First-principles data

Zr2Au2AlGa (space group P-4m2) | r2SCAN | bulk elastic modulus: 128 GPa